* amorphous 3:1:2 indium-gallium-zinc oxide, O atom (bonded to 1 In, 1 Ga and 1 Zn; to 2 In, 1 Ga and 1 Zn without the defect; 3.05 Å from the defect) at an O vacancy holding one H (charge -1; as H on metal; the missing O was bonded to 1 In, 1 Ga and 2 Zn; nearest metals Zn at 1.9 Å, Ga at 1.9 Å, Zn at 2.4 Å, In at 3.2 Å and Ga at 3.4 Å): r²SCAN (remark: not checked against measurements; a learned potential made the glass; it may ionize in a larger cell; metals trap two of the electrons, and in HSE06 such forms are almost never as stable as charge +1; without the cell's charged background, about 0.2 eV higher per unit of positive charge; with the core hole its sign may differ) initial-state O 1s binding-energy shift (relative to its element's mean in the defect-free film) 0.10 eV, initial-state O 1s binding-energy shift (relative to the same atom without the defect) -0.10 eV
* amorphous phase of InGaZnO4 (270 K/ps quench), O atom (bonded to 2 Ga and 1 Zn; 3.23 Å from the defect) at interstitial H (charge -1; as H on metal; nearest metals Ga at 1.6 Å, Zn at 2.3 Å, Zn at 2.5 Å, In at 3.1 Å and Ga at 3.1 Å): HSE06 on r2SCAN geometries (remark: such values missed their lab check; a learned potential made the glass; usually not the lowest form at this charge) quadrupole coupling C_Q of ¹⁷O 5.72 MHz
* the reaction HF* → F* + H* on Cu(111): harmonic transition-state theory on RPBE//rev-vdW-DF2 log10 of the forward rate constant in s⁻¹ (200 °C) 1.6, log10 of the forward rate constant in s⁻¹ (300 °C) 3.3, log10 of the forward rate constant in s⁻¹ (400 °C) 4.5, log10 of the backward rate constant in s⁻¹ (300 °C, per site at unit coverages) 5.9, log10 of the reaction probability per collision from the gas (300 °C) -9.9
* the intermediate in the aqueous cleavage of the Ga-As bond of Ga(OH)2(H2O)-AsH2 (a cluster model of GaAs) by water, 6 further explicit waters, in pure water, hydrolysis; at this point: with the bond whole and no new group other than water on the metal: ωB97M-V/SMD//B3LYP-D4 Ga-As Wiberg bond order (bond to the leaving group) 0.40, intrinsic atomic orbital charge on the central Ga 1.21 e, intrinsic atomic orbital charge on the leaving As 0.28 e
* NH2/NH-terminated β-Si3N4(0001) (6.0 NH2 nm⁻², 6.0 NH nm⁻²), band of the bend of CH bonded to two C and Hf (the 2nd highest in wavenumber of 5 such; 3 modes per cell) at the reacting site after the step N-H* + Hf(MeCp)2Me(OMe) → N-Hf(MeCp)2(OMe)* + CH4, in-plane cell area of 1.5 nm²: r2SCAN+rVV10 (remark: such values missed their lab check in r2SCAN+rVV10; the product may have lower forms) harmonic wavenumber (intensity-weighted mean) 1260 cm-1, harmonic wavenumber with D in place of H 1045 cm-1
* clean GaP(110), reaction Al(CH3)3(g) → Al(CH3)2* + CH3* (dissociative adsorption; Al(CH3)2 goes to the P atom and CH3 to the Ga atom) at two bonded surface atoms (bare Ga and bare P), 1.25 nm² cell: RPBE//r2SCAN+rVV10 (remark: not checked against measurements) adsorption energy before reaction (negative if bound) -0.07 eV, reaction energy (from the separated reactants to the product) -0.19 eV
* CH3-functionalized a-SiO2 with 4.1 Si-CH3 sites per nm², C atom (in a molecule with no bond to the surface; bonded to 3 H and O; one of 3 alike) of intact adsorbed Si(nPr)(OMe)3, adsorbed at a surface density of 0.69 × 10¹⁴ per cm²: r2SCAN+rVV10 (remark: one small patch, and a learned potential made the glass) bond length C-H 1.09 Å, bond length C-O 1.42 Å, height above the adsorbate-free surface's top heavy atom 1.8 Å
* elementary step HCOOH* + * → HCO* + OH* on Ir(211): rev-vdW-DF2 (remark: not checked against measurements) reaction energy (each species adsorbed separately) -0.89 eV
* reaction HCOOH* + F* → HCOO* + HF* on the Rh(111) surface: optB88-vdW//rev-vdW-DF2 (remark: not checked against measurements) reaction energy (each species adsorbed separately) -0.41 eV
* zinc oxide (ZnO), Zr(Zn) center, using elemental reference phases for the atomic chemical potentials: r2SCAN with HSE06 band edges (remark: not checked against measurements) formation energy with Fermi level in mid gap -5.45 eV, most stable charge with Fermi level in mid gap 2 e
* clean Si(001)-2×1, with one Sn atom just under the site, reaction SiH4(g) → SiH3* + H* (dissociative adsorption) at the two atoms of one dimer (bare Si and bare Si), 2.36 nm² cell: r2SCAN+rVV10 zero-point correction to the activation barrier (from the adsorbed state) -0.02 eV, zero-point correction to the transition-state energy (relative to the separated reactants) 0.02 eV, zero-point correction to the adsorption energy before reaction 0.04 eV, zero-point correction to the reaction energy (from the separated reactants to the product) 0.06 eV
* amorphous 10:1:1 indium-gallium-zinc oxide, O atom (of a hydroxyl; neighbours Zn at 2.12 Å (which has 4 O), In at 2.19 Å (5 O), In at 2.20 Å (6 O); H at 0.982 Å; 0.98 Å from the defect) at interstitial H (charge +1; as a hydroxyl; nearest metals In at 2.5 Å, In at 2.6 Å, Zn at 2.8 Å, In at 3.1 Å and Ga at 3.3 Å): r²SCAN (remark: such values missed their lab check; a learned potential made the glass) quadrupole coupling C_Q of ¹⁷O -5.61 MHz, field-gradient asymmetry η 0.49